compound & symmetry & case & method & remark & result \\
\hline
monoclinic Ca$_3$SiN$_3$F & C2/c & - & r2SCAN & - & electron density of states mass 0.52 m_e; effective density of conduction states at 300 K 9.3e+18 per cm³; distance to the next conduction band 0.31 eV; hole mass 3.9 m_e; hole density of states mass 5.2 m_e; effective density of valence states at 300 K 3e+20 per cm³ \\
hexagonal AuBaO$_2$ & P6$_3$/mmc & - & r2SCAN & - & states at Fermi level with spin-orbit coupling 0.70 per eV per atom \\
triclinic PdCu$_5$Cl$_{12}$ & P-1 & - & r2SCAN+rVV10 & - & hole mass (at 3° from [1−10]) 20 m_e \\
orthorhombic Co$_4$ZrSc$_2$Ge$_4$ & Immm & - & r2SCAN & - & states at the Fermi level per eV per atom of its element (Sc 3d) 0.33; states at the Fermi level per eV per atom of its element (Zr 4d) 0.84; states at the Fermi level per eV per atom of its element (Co 3d) 0.85; states at the Fermi level per eV per atom of its element (Ge 4s) 0.014; states at the Fermi level per eV per atom of its element (Ge 4p) 0.17 \\
cubic Be$_4$OsHf & F-43m & - & r2SCAN & - & calculated least direct gap with spin-orbit coupling 0.27 eV \\
Sc5As4Te & Immm & - & r2SCAN & metallic, and in good metals electrons carry most of the heat & bulk over shear modulus 1.47; longitudinal sound speed 5.71 km/s; transverse sound speed 3.41 km/s; mean sound speed 3.77 km/s; Debye temperature 404 K; minimum lattice thermal conductivity 0.90 W/(m K) \\
monoclinic Sc$_2$MnRb$_3$S$_6$ & C2/m & - & r2SCAN shifted to the HSE06 gap & - & refractive index at long wavelengths 2.37; electronic permittivity 5.61; refractive index at 589 nm 2.70; birefringence at long wavelengths 0.322; birefringence at 589 nm 0.757; onset of direct absorption at 1 per μm 1.46 eV \\
Y2ZnPdO6 & P21/c & - & r2SCAN & - & mean Bader charge (Y) 2.25 e; mean Bader charge (Zn) 1.38 e; mean Bader charge (Pd) 1.42 e; mean Bader charge (O) -1.22 e \\
tetragonal NpCl$_4$F & I4/m & 237Np Mössbauer spectrum & r2SCAN+rVV10 & - & isomer shift against NpAl2 (Np) -25 mm/s \\
hexagonal HfLa$_3$P$_5$ & P6$_3$/mcm & - & r2SCAN & - & mean Bader charge (La) 1.67 e; mean Bader charge (Hf) 1.74 e; mean Bader charge (P) -1.35 e \\
tetragonal HfCrPtO$_6$ & P4$_2$nm & - & r2SCAN & - & elastic constant (C11) 293 GPa; elastic constant (C12) 223 GPa; elastic constant (C13) 182 GPa; elastic constant (C33) 429 GPa; elastic constant (C44) 91.9 GPa; elastic constant (C66) 225 GPa \\
rhombohedral Dy & R-3m & - & r2SCAN & - & interband ε2 (0.5 eV) 50; interband ε2 (0.75 eV) 32; interband ε2 (1 eV) 29; interband ε2 (1.25 eV) 28; interband ε2 (1.5 eV) 26; interband ε2 (2 eV) 19 \\
Sr2Zn4Sn3Ge & P-4m2 & - & r2SCAN & - & permittivity at 633 nm (ε1) 12; permittivity at 633 nm (ε2) 24 \\
rhombohedral AlPt$_6$Ca$_2$B & R-3m & - & r2SCAN & - & elastic constant (C11) 238 GPa; elastic constant (C12) 92.5 GPa; elastic constant (C13) 115 GPa; elastic constant (C33) 200 GPa; elastic constant (C44) 56.0 GPa; elastic constant (C14) -19.3 GPa \\
Sr8P5H & I-4 & - & r2SCAN+rVV10 & - & mean Bader basin volume (Sr) 20.7 Å³; mean Bader basin volume (P) 40.1 Å³; mean Bader basin volume (H) 22.1 Å³ \\
hexagonal Zn$_6$TaZr$_2$ & P6/mmm & - & r2SCAN & - & interband ε2 (3 eV) 12; interband ε2 (5 eV) 13 \\